| Crystal | Space group | Theory | Remark | Energy of mixing ΔE_mix (reference states: ZrTi3O8 and ZrTi3S8, both in space group Cmmm) [meV/atom] |
|---|---|---|---|---|
| ordered Zr0.5Ti1.5S3O | Amm2, #38 | MACE-MPA-0+D3(BJ) (machine-learned potential) | doubtful: the cell and its end members may not have kept one structure | 62.25 |